Q: What does HSE06 + transition-state theory with r2SCAN prefactors give for O-site vacancy in 5:1 Ga:Zn amorphous oxide (cation atomic ratio) (174-atom sample no. 4) (remark: a learned potential made the glass; not checked against measurements)?
A: The log10 D (cm²/s) at 100 °C, q = +2 is -20.8, the log10 D (cm²/s) at 200 °C, q = +2 is -16.7, the log10 D (cm²/s) at 300 °C, q = +2 is -14.1 and the log10 D (cm²/s) at 400 °C, q = +2 is -12.3.

Task: estimate the HSE06 (relaxed in HSE06) + transition-state theory with r2SCAN prefactors result for interstitial H in amorphous In-Ga-Zn oxide (In:Ga:Zn = 1:4:1) (174-atom sample no. 4) (remark: a learned potential made the glass; the activation energy is too high, to judge by measurements).
Answer: common logarithm of the defect's effective diffusion coefficient in cm² s⁻¹, 100 °C, E_F = E_C, trapping at charge -1 included -22.8, common logarithm of the defect's effective diffusion coefficient in cm² s⁻¹, 200 °C, E_F = E_C, trapping at charge -1 included -18.4, common logarithm of the defect's effective diffusion coefficient in cm² s⁻¹, 300 °C, E_F = E_C, trapping at charge -1 included -15.4 and common logarithm of the defect's effective diffusion coefficient in cm² s⁻¹, 400 °C, E_F = E_C, trapping at charge -1 included -13.4

Task: estimate the HISS + transition-state theory with r2SCAN prefactors result for an O vacancy in amorphous Ga-Zn oxide (Ga:Zn = 1:5) (150-atom sample no. 4) (remark: a learned potential made the glass; not checked against measurements; the highest saddle's energy is only estimated).
Answer: log10 D (cm²/s) at 100 °C, q = +2 -23.2, log10 D (cm²/s) at 200 °C, q = +2 -18.4, log10 D (cm²/s) at 300 °C, q = +2 -15.3 and log10 D (cm²/s) at 400 °C, q = +2 -13.1

Task: estimate the HSE06 + transition-state theory with r2SCAN prefactors result for O-site vacancy in 1:2 In:Zn amorphous oxide (cation atomic ratio) (156-atom sample no. 3) (remark: a learned potential made the glass; not checked against measurements).
Answer: log10 D (cm²/s) at 100 °C, q = +2 -19.7, log10 D (cm²/s) at 200 °C, q = +2 -15.9, log10 D (cm²/s) at 300 °C, q = +2 -13.4 and log10 D (cm²/s) at 400 °C, q = +2 -11.7

Q: What does HSE06 + transition-state theory with r2SCAN prefactors give for an O vacancy in amorphous In-Zn oxide (In:Zn = 5:1) (174-atom sample no. 3) (remark: a learned potential made the glass; not checked against measurements; corrected for the glass's own relaxation)?
A: The log10 D (cm²/s) at 100 °C, q = +2 is -19.1, the log10 D (cm²/s) at 200 °C, q = +2 is -15.2, the log10 D (cm²/s) at 300 °C, q = +2 is -12.6 and the log10 D (cm²/s) at 400 °C, q = +2 is -10.8.

Q: What does HISS + transition-state theory with r2SCAN prefactors give for oxygen vacancy in amorphous indium–gallium–zinc oxide (In:Ga:Zn atomic ratio 2:3:1) (174-atom sample no. 6) (remark: a learned potential made the glass; not checked against measurements; the highest saddle's energy is only estimated; a lower path may be missing)?
A: The log10 D (cm²/s) at 100 °C, q = +2 is -23.9, the log10 D (cm²/s) at 200 °C, q = +2 is -18.9, the log10 D (cm²/s) at 300 °C, q = +2 is -15.7 and the log10 D (cm²/s) at 400 °C, q = +2 is -13.5.

Q: What does r2SCAN + transition-state theory give for oxygen vacancy in amorphous indium–gallium–zinc oxide (In:Ga:Zn atomic ratio 1:3:2) (168-atom sample no. 7) (remark: a learned potential made the glass; not checked against measurements)?
A: The log10 D (cm²/s) at 100 °C, q = +2 is -18.1, the log10 D (cm²/s) at 200 °C, q = +2 is -14.6, the log10 D (cm²/s) at 300 °C, q = +2 is -12.3 and the log10 D (cm²/s) at 400 °C, q = +2 is -10.7.

Q: What does DD-PBE0 + transition-state theory with r2SCAN prefactors give for O-site vacancy in an amorphous InGaZnO₄ model cooled at 270 K/ps (168-atom sample no. 5) (remark: a learned potential made the glass; not checked against measurements; corrected for the glass's own relaxation; a lower path may be missing)?
A: The common logarithm of the defect's effective diffusion coefficient in cm² s⁻¹, 100 °C, E_F = E_C, trapping at charge 0 included is -31.7, the common logarithm of the defect's effective diffusion coefficient in cm² s⁻¹, 200 °C, E_F = E_C, trapping at charge 0 included is -25.3, the common logarithm of the defect's effective diffusion coefficient in cm² s⁻¹, 300 °C, E_F = E_C, trapping at charge 0 included is -21.1 and the common logarithm of the defect's effective diffusion coefficient in cm² s⁻¹, 400 °C, E_F = E_C, trapping at charge 0 included is -18.2.

Task: estimate the r2SCAN + transition-state theory result for interstitial H in amorphous In-Ga-Zn oxide (In:Ga:Zn = 1:1:2) (162-atom sample no. 4) (remark: a learned potential made the glass; the activation energy is too high, to judge by measurements).
Answer: common logarithm of the defect's effective diffusion coefficient in cm² s⁻¹, 400 °C, E_F = E_C, trapping at charge -1 included -11.9

Task: estimate the HSE06 + transition-state theory with r2SCAN prefactors result for an O vacancy in amorphous In-Ga oxide (In:Ga = 1:5) (180-atom sample no. 5) (remark: a learned potential made the glass; not checked against measurements).
Answer: common logarithm of the defect's effective diffusion coefficient in cm² s⁻¹, 100 °C, E_F = E_C, trapping at charge 0 included -26.3, common logarithm of the defect's effective diffusion coefficient in cm² s⁻¹, 200 °C, E_F = E_C, trapping at charge 0 included -20.7, common logarithm of the defect's effective diffusion coefficient in cm² s⁻¹, 300 °C, E_F = E_C, trapping at charge 0 included -17.1 and common logarithm of the defect's effective diffusion coefficient in cm² s⁻¹, 400 °C, E_F = E_C, trapping at charge 0 included -14.6

Q: What does HSE06 + transition-state theory with r2SCAN prefactors give for interstitial H in a non-crystalline In-Ga-Zn mixed oxide (In:Ga:Zn = 5:1:6 by moles of metal) (162-atom sample no. 6) (remark: a learned potential made the glass; the activation energy is too high, to judge by measurements)?
A: The log10 D (cm²/s) at 100 °C, q = +1 is -15.7, the log10 D (cm²/s) at 200 °C, q = +1 is -12.6, the log10 D (cm²/s) at 300 °C, q = +1 is -10.6 and the log10 D (cm²/s) at 400 °C, q = +1 is -9.2.

Q: What does HSE06 (relaxed in HSE06) + transition-state theory with r2SCAN prefactors give for an O vacancy in amorphous In-Ga-Zn oxide (In:Ga:Zn = 1:3:6) (154-atom sample no. 3) (remark: a learned potential made the glass; not checked against measurements)?
A: The log10 D (cm²/s) at 100 °C, q = +2 is -21.6, the log10 D (cm²/s) at 200 °C, q = +2 is -17.2, the log10 D (cm²/s) at 300 °C, q = +2 is -14.4 and the log10 D (cm²/s) at 400 °C, q = +2 is -12.4.

Q: What does HISS + transition-state theory with r2SCAN prefactors give for O-site vacancy in 1:2 Ga:Zn amorphous oxide (cation atomic ratio) (mean over samples) (remark: a learned potential made the glass; not checked against measurements)?
A: The log10 D (cm²/s) at 100 °C, q = +2 is -22.6, the log10 D (cm²/s) at 200 °C, q = +2 is -18.1, the log10 D (cm²/s) at 300 °C, q = +2 is -15.1 and the log10 D (cm²/s) at 400 °C, q = +2 is -13.0.

Q: What does HSE06 (relaxed in HSE06) + transition-state theory with r2SCAN prefactors give for oxygen vacancy in amorphous indium–gallium–zinc oxide (In:Ga:Zn atomic ratio 2:1:2) (161-atom sample no. 3) (remark: a learned potential made the glass; not checked against measurements)?
A: The common logarithm of the defect's effective diffusion coefficient in cm² s⁻¹, 100 °C, E_F = E_C, trapping at charge 0 included is -19.7, the common logarithm of the defect's effective diffusion coefficient in cm² s⁻¹, 200 °C, E_F = E_C, trapping at charge 0 included is -15.9, the common logarithm of the defect's effective diffusion coefficient in cm² s⁻¹, 300 °C, E_F = E_C, trapping at charge 0 included is -13.4 and the common logarithm of the defect's effective diffusion coefficient in cm² s⁻¹, 400 °C, E_F = E_C, trapping at charge 0 included is -11.8.

Task: estimate the DD-PBE0 + transition-state theory with r2SCAN prefactors result for interstitial H in a non-crystalline In-Ga-Zn mixed oxide (In:Ga:Zn = 4:1:1 by moles of metal) (174-atom sample no. 4) (remark: a learned potential made the glass; the activation energy is too high, to judge by measurements).
Answer: log10 D (cm²/s) at 100 °C, q = +1 -19.7, log10 D (cm²/s) at 200 °C, q = +1 -15.7, log10 D (cm²/s) at 300 °C, q = +1 -13.1 and log10 D (cm²/s) at 400 °C, q = +1 -11.3

Q: What does HSE06 (relaxed in HSE06) + transition-state theory with r2SCAN prefactors give for oxygen vacancy in amorphous indium–gallium–zinc oxide (In:Ga:Zn atomic ratio 1:2:1) (mean over samples) (remark: a learned potential made the glass; not checked against measurements)?
A: The log10 D (cm²/s) at 100 °C, q = +2 is -22.1, the log10 D (cm²/s) at 200 °C, q = +2 is -17.7, the log10 D (cm²/s) at 300 °C, q = +2 is -14.9 and the log10 D (cm²/s) at 400 °C, q = +2 is -12.9.

Task: estimate the DD-PBE0 + transition-state theory with r2SCAN prefactors result for O-site vacancy in 1:2 In:Ga amorphous oxide (cation atomic ratio) (180-atom sample no. 4) (remark: a learned potential made the glass; not checked against measurements; corrected for the glass's own relaxation).
Answer: common logarithm of the defect's effective diffusion coefficient in cm² s⁻¹, 100 °C, E_F = E_C, trapping at charge 0 included -25.7, common logarithm of the defect's effective diffusion coefficient in cm² s⁻¹, 200 °C, E_F = E_C, trapping at charge 0 included -20.2, common logarithm of the defect's effective diffusion coefficient in cm² s⁻¹, 300 °C, E_F = E_C, trapping at charge 0 included -16.7 and common logarithm of the defect's effective diffusion coefficient in cm² s⁻¹, 400 °C, E_F = E_C, trapping at charge 0 included -14.2

Task: estimate the DD-PBE0 + transition-state theory with r2SCAN prefactors result for oxygen vacancy in amorphous indium–gallium–zinc oxide (In:Ga:Zn atomic ratio 4:2:3) (168-atom sample no. 2) (remark: a learned potential made the glass; not checked against measurements).
Answer: log10 D (cm²/s) at 100 °C, q = +2 -17.3, log10 D (cm²/s) at 200 °C, q = +2 -13.9, log10 D (cm²/s) at 300 °C, q = +2 -11.7 and log10 D (cm²/s) at 400 °C, q = +2 -10.1

Task: estimate the HSE06 + transition-state theory with r2SCAN prefactors result for interstitial H in non-crystalline In-Zn oxide of metal ratio In:Zn = 1:1 (mean over samples) (remark: a learned potential made the glass; the activation energy is too high, to judge by measurements).
Answer: log10 D (cm²/s) at 100 °C, q = +1 -17.3, log10 D (cm²/s) at 200 °C, q = +1 -14.0, log10 D (cm²/s) at 300 °C, q = +1 -11.8 and log10 D (cm²/s) at 400 °C, q = +1 -10.3

Q: What does HSE06 + transition-state theory with r2SCAN prefactors give for oxygen vacancy in amorphous Ga₂O₃ (180-atom sample no. 6) (remark: a learned potential made the glass; not checked against measurements; corrected for the glass's own relaxation)?
A: The common logarithm of the defect's effective diffusion coefficient in cm² s⁻¹, 100 °C, E_F = E_C, trapping at charge 0 included is -29.6, the common logarithm of the defect's effective diffusion coefficient in cm² s⁻¹, 200 °C, E_F = E_C, trapping at charge 0 included is -23.5, the common logarithm of the defect's effective diffusion coefficient in cm² s⁻¹, 300 °C, E_F = E_C, trapping at charge 0 included is -19.5 and the common logarithm of the defect's effective diffusion coefficient in cm² s⁻¹, 400 °C, E_F = E_C, trapping at charge 0 included is -16.7.

Task: estimate the DD-PBE0 + transition-state theory with r2SCAN prefactors result for interstitial H in a non-crystalline In-Ga-Zn mixed oxide (In:Ga:Zn = 3:1:1 by moles of metal) (168-atom sample no. 5) (remark: a learned potential made the glass; the activation energy is too high, to judge by measurements; the highest saddle's energy is only estimated).
Answer: log10 D (cm²/s) at 100 °C, q = +1 -18.3, log10 D (cm²/s) at 200 °C, q = +1 -14.5, log10 D (cm²/s) at 300 °C, q = +1 -12.1 and log10 D (cm²/s) at 400 °C, q = +1 -10.4

Task: estimate the HSE06 + transition-state theory with r2SCAN prefactors result for interstitial H in non-crystalline In-Ga oxide of metal ratio In:Ga = 1:1 (180-atom sample no. 2) (remark: a learned potential made the glass; the activation energy is too high, to judge by measurements; the highest saddle's energy is only estimated).
Answer: log10 D (cm²/s) at 100 °C, q = +1 -18.7, log10 D (cm²/s) at 200 °C, q = +1 -15.0, log10 D (cm²/s) at 300 °C, q = +1 -12.5 and log10 D (cm²/s) at 400 °C, q = +1 -10.9

Task: estimate the HISS + transition-state theory with r2SCAN prefactors result for O-site vacancy in 1:3 In:Zn amorphous oxide (cation atomic ratio) (153-atom sample no. 4) (remark: a learned potential made the glass; not checked against measurements).
Answer: common logarithm of the defect's effective diffusion coefficient in cm² s⁻¹, 100 °C, E_F = E_C, trapping at charge 0 included -18.8, common logarithm of the defect's effective diffusion coefficient in cm² s⁻¹, 200 °C, E_F = E_C, trapping at charge 0 included -15.1, common logarithm of the defect's effective diffusion coefficient in cm² s⁻¹, 300 °C, E_F = E_C, trapping at charge 0 included -12.8 and common logarithm of the defect's effective diffusion coefficient in cm² s⁻¹, 400 °C, E_F = E_C, trapping at charge 0 included -11.3

Task: estimate the HSE06 (relaxed in HSE06) + transition-state theory with r2SCAN prefactors result for interstitial H in a non-crystalline In-Ga-Zn mixed oxide (In:Ga:Zn = 2:2:1 by moles of metal) (168-atom sample no. 8) (remark: a learned potential made the glass; the activation energy is too high, to judge by measurements).
Answer: log10 D (cm²/s) at 100 °C, q = +1 -18.3, log10 D (cm²/s) at 200 °C, q = +1 -14.6, log10 D (cm²/s) at 300 °C, q = +1 -12.2 and log10 D (cm²/s) at 400 °C, q = +1 -10.5